crystal & symmetry & case & functional & result \\
\hline
PbPt5Si & P4/mmm, #123 & Al at the Si position, 1 in 4 & hybrid DFT (HSE06) & density of states within about 0.4 eV of the Fermi level 0.198 states/eV per atom \\
Al3Co2Ru & P4/mmm, #123 & - & hybrid DFT (HSE06) & density of states within about 0.4 eV of the Fermi level 0.233 states/eV per atom \\
AuSnSrZn2 & I4mm, #107 & neutral Sr vacancy, 25-atom cell & DFT (r2SCAN) & density of states within about 0.4 eV of the Fermi level 0.378 states/eV per atom \\
ZrNi2Si2 & I4/mmm & Ga substituting for Si, 25% Ga & mTASK & density of states within about 0.4 eV of the Fermi level 0.590 states/eV per atom \\
AuCa8Pt5 & I-4, #82 & neutral Ca vacancy (site 1 of 2), 28-atom cell & DFT-PBEsol & density of states within about 0.4 eV of the Fermi level 0.376 states/eV per atom \\
Ba2Fe3LaO9 & P-3m1, #164 & neutral O vacancy (site 1 of 2), 45-atom cell & DFT-PBEsol & density of states within about 0.4 eV of the Fermi level 0.356 states/eV per atom; spin polarisation near the Fermi level -47.26 %; net spin moment of the cell 30.48 μB; largest spin moment on one atom 2.882 μB \\
AuMg4PdPt2 & R-3m, #166 & neutral Mg vacancy (14-fold site), 32-atom cell & hybrid DFT (HSE06) & density of states within about 0.4 eV of the Fermi level 0.297 states/eV per atom \\
B20 SiTc & - & - & OFR2 & density of states within about 0.4 eV of the Fermi level 0.692 states/eV per atom \\